Computed values

amorphous-phase InGaZnO4, Zn atom (neighbours O at 2.00, 2.09, 2.09 and 2.17 Å; H at 1.71 Å; nearest metal In at 3.01 Å; 1.71 Å from the defect) at an O vacancy holding two H (charge 0; as two H on metals; the missing O was bonded to 2 Ga and 1 Zn; nearest metals Ga at 1.9 Å, Zn at 2.1 Å, Ga at 2.5 Å, Ga at 3.1 Å and Zn at 3.4 Å) by r2SCAN meta-GGA (remark: such values missed their lab check; a learned potential made the glass) -> zinc-67 quadrupolar coupling C_Q 14.7 MHz, EFG tensor asymmetry 0.76